[r2SCAN with HSE06 band edges] CoAs on 4H-SiC(0001) (remark: this method failed its lab check): n-type SBH = 1.38 eV, p-type SBH = 1.76 eV
[r2SCAN] HfRh3–4H-SiC(0001) interface: interfacial energy = 0.84 J m⁻²
[r2SCAN+rVV10] AgMg(110)/Ti-terminated TiB2(0001) interface: work of separation (WoS) = 3.11 J m⁻², work of adhesion Wad (at most 2γ_metal) = 2.18 J m⁻², wetting angle θ = 0 °, interlayer distance at the interface = 2.39 Å
[r2SCAN with hybrid band edges] amorphous B0.8Ti0.2O1.6 on 4H-SiC (remark: a learned potential made the glass): valence band offset (semiconductor relative to the insulator) = 2.934 eV